AuAl2 [Fm-3m], S migration by the interstitial mechanism, at rest S takes a site of Au and pushes that atom out, at the highest saddle for diffusion in three dimensions, S next to 2 Al and 2 Au, host Al displaced off the lattice sites | r²SCAN | energy ħω of the lower of the two S modes transverse to the diffusion path (frozen lattice): 44 meV | higher vibrational energy ħω of S perpendicular to the migration path (host atoms fixed): 47 meV